RPBE//rev-vdW-DF2 predicts that SiH2Cl2 adsorbed on Si-terminated TaSi2(10-12) precovered with 3.9 N(CH3)2 per nm² (1.53 nm² cell) (remark: the same calculation in rev-vdW-DF2 missed its lab check on clean surfaces; an adsorbed state may be short-lived; it may split as it lands; it binds differently on the clean surface) has a change in adsorption energy from the clean surface (positive if weaker) of 0.19 eV. rev-vdW-DF2 predicts that SiH3Cl adsorbed on Si-terminated C54-TiSi2(111) precovered with 8.8 Br per nm² (1.36 nm² cell) (remark: this method missed its lab check on clean surfaces; the surface itself rearranges; the layer rearranges into a lower form than its reference; a pose with a barely broken bond is lower; an adsorbed state may be short-lived; the search may have missed a lower arrangement of the layer; may include a further rebuilding of the surface; the layer is metastable) has a change in adsorption energy from the clean surface (positive if weaker) of -0.03 eV. RPBE//rev-vdW-DF2 predicts that SiH3SiH2 on N(CH3)2/Mo(321) at a precoverage of 3.6 N(CH3)2/nm² (surface cell area 1.11 nm²) (remark: the same calculation in rev-vdW-DF2 missed its lab check on clean surfaces; an adsorbed state may be short-lived; an adsorbate has partly split) has a change in adsorption energy from the clean surface (positive if weaker) of 3.16 eV. optB88-vdW//rev-vdW-DF2 predicts that Al(CH3CH(CH2)CH3)3 adsorbed on Al-terminated RuAl(100) precovered with 1.9 acac per nm² (1.61 nm² cell, acac: acetylacetonate) (remark: the same calculation in rev-vdW-DF2 missed its lab check on clean surfaces; it binds differently on the clean surface) has a change in adsorption energy from the clean surface (positive if weaker) of -0.45 eV. r²SCAN+rVV10//rev-vdW-DF2 gives SiH3SiHSiH3 adsorbed on Si-terminated NbSi2(10-12) precovered with 9.1 Cl per nm² (1.53 nm² cell) (remark: the same calculation in rev-vdW-DF2 missed its lab check on clean surfaces; the surface itself rearranges; the layer rearranges into a higher form than its reference, and a lower one may exist; an adsorbed state may be short-lived; the layer has a lower arrangement that the search missed; the search may have missed a lower arrangement of the layer; may include a further rebuilding of the surface) a change in adsorption energy from the clean surface (positive if weaker) of 1.89 eV. rev-vdW-DF2 gives Ru(Me-amd)2(CO)2 adsorbed on Ru(10-15) precovered with 5.9 Al per nm² (1.69 nm² cell, Me-amd: N,N'-dimethylacetamidinate) (remark: this method missed its lab check on clean surfaces; an adsorbed state may be short-lived; the clean surface was searched harder than the layer; it binds differently on the clean surface) a change in adsorption energy from the clean surface (positive if weaker) of 1.51 eV. optB88-vdW//rev-vdW-DF2 predicts that Al(CH3)2 on Al/Ni-terminated NiAl(110) with 2.4 dmap nm⁻² preadsorbed (1.64 nm² cell, dmap: 1-dimethylamino-2-propoxide) (remark: the same calculation in rev-vdW-DF2 missed its lab check on clean surfaces; the layer rearranges into a higher form than its reference, and a lower one may exist; the layer has a lower arrangement that the search missed; the clean surface's cell may differ in width) has a change in adsorption energy from the clean surface (positive if weaker) of 0.08 eV. r²SCAN+rVV10//rev-vdW-DF2 gives Si3H8 adsorbed on Si-terminated Mo3Si(110) precovered with 5.9 I per nm² (1.35 nm² cell) (remark: the same calculation in rev-vdW-DF2 missed its lab check on clean surfaces; it may split as it lands; it binds differently on the clean surface) a change in adsorption energy from the clean surface (positive if weaker) of 1.87 eV. rev-vdW-DF2 gives CH3O/Ir(211) with 1.6 EtCp nm⁻² preadsorbed (surface cell area 1.82 nm²) (remark: this method missed its lab check on clean surfaces; the clean surface's cell may differ in width) a change in adsorption energy from the clean surface (positive if weaker) of 0.09 eV. RPBE//rev-vdW-DF2 predicts that SiHI3 on Ni-terminated δ-Ni2Si(100) (b < a < c setting) with 15.3 Si nm⁻² preadsorbed (surface cell area 1.05 nm²) (remark: the same calculation in rev-vdW-DF2 missed its lab check on clean surfaces; an adsorbed state may be short-lived; it may split as it lands; the clean surface was searched harder than the layer; it binds differently on the clean surface) has a change in adsorption energy from the clean surface (positive if weaker) of 1.46 eV. rev-vdW-DF2 predicts that Al(CH3)2Cl adsorbed on Al-terminated Al3Ta(110) precovered with 7.2 Br per nm² (surface cell area 1.4 nm²) (remark: this method missed its lab check on clean surfaces; the surface itself rearranges; the layer rearranges into a lower form than its reference; may include a further rebuilding of the surface; it binds differently on the clean surface) has a change in adsorption energy from the clean surface (positive if weaker) of 0.95 eV. RPBE//rev-vdW-DF2 gives TiCpCl3 adsorbed on Al-terminated γ-TiAl(110) precovered with 5.8 C2H5 per nm² (surface cell area 1.37 nm²) (remark: the same calculation in rev-vdW-DF2 missed its lab check on clean surfaces; the surface itself rearranges; may include the slab's own magnetism; may include a further rebuilding of the surface; it binds differently on the clean surface) a change in adsorption energy from the clean surface (positive if weaker) of 0.52 eV.